Computed values

Q: What does PBEsol+DMFT give for Zr2MnZn [P4/mmm]?
A: The max. long-lived d moment (PM state) is 0.333 μB, the instantaneous d-shell moment (maximum over sites) is 1.862 μB and the QP mass enhancement is 1.177.

Task: estimate the PBEsol+DMFT result for tetragonal RuSi₂ [P4/mmm, tetragonal].
Answer: max. long-lived d moment (PM state) 0.050 μB, instantaneous d-shell moment (maximum over sites) 1.394 μB and QP mass enhancement 1.078

Task: estimate the PBEsol+DMFT result for TaTiCo6 [P4/nmm] (2 + 2 superlattice).
Answer: max. long-lived d moment (PM state) 0.401 μB, instantaneous d-shell moment (maximum over sites) 1.614 μB and QP mass enhancement 1.586

Q: What does PBEsol+DMFT give for rhombohedral V₃Cr₃Au₂ [R32, rhombohedral] (superlattice with 1/1 periodicity)?
A: The max. long-lived d moment (PM state) is 0.837 μB, the instantaneous d-shell moment (maximum over sites) is 2.245 μB and the QP mass enhancement is 1.720.